Computed values

Boltzmann equation in PET-MAD, on a structure that the potential relaxed and DFT didn't predicts that ordered Mg0.2Zn0.8S (space group #119) (temperature: 300, grain: 20) has an orientationally averaged lattice thermal conductivity κ_lat with grain-boundary scattering (d = 20 nm, T = 300 K, ML potential, BTE) of 3.41 W/m-K. Boltzmann equation in PET-MAD, on a structure that the potential relaxed and DFT didn't predicts that MgZn3O4 (space group P-4m2) (temperature: 300, grain: 20) has an orientationally averaged lattice thermal conductivity κ_lat with grain-boundary scattering (d = 20 nm, T = 300 K, ML potential, BTE) of 8.50 W/m-K. Boltzmann equation in PET-MAD, on a structure that the potential relaxed and DFT didn't predicts that HfO2 (hafnium oxide) (space group #141) (temperature: 300, grain: 20) has an orientationally averaged lattice thermal conductivity κ_lat with grain-boundary scattering (d = 20 nm, T = 300 K, ML potential, BTE) of 6.17 W/m-K. Boltzmann equation in PET-MAD, on a structure that the potential relaxed and DFT didn't gives LiMg4BN4 (space group #123) (temperature: 300, grain: 20) an orientationally averaged lattice thermal conductivity κ_lat with grain-boundary scattering (d = 20 nm, T = 300 K, ML potential, BTE) of 7.72 W/m-K.